Computed values

## (101)-oriented alpha-cristobalite SiO2 with 4.9 Q3 Si-OH surface sites per nm², band of the O-H stretch of weakly hydrogen-bonded OH bonded to Si (the 3rd highest in wavenumber of 3 such; one mode per cell) at the reacting site after the step Zr-O-H* + HfCl4 → Zr-O-HfCl3* + HCl (earlier: ZrCl4 binds at O-H and loses Cl as HCl, then H2O replaces the grafted group's Cl with OH, releasing HCl (three times)), 1.6 nm² cell
PBEsol results
remark: not checked against measurements; the product may have lower forms
IR intensity per cell from the dynamic dipole normal to the surface: 340 km/mol